## gas-phase reaction AlH2(SiH3) → AlH(SiH3) + H
CCSD(T)//PBE0-D3(BJ) results
remark: not checked against measurements
bond dissociation energy at 298 K (as an enthalpy): 345.9 kJ/mol

## gas-phase reaction BiMe2(OH) → BiMe2 + OH
ωB97M(2)//PBE0-D3(BJ) results
remark: not checked against measurements
bond dissociation energy at 298 K (as an enthalpy): 310.6 kJ/mol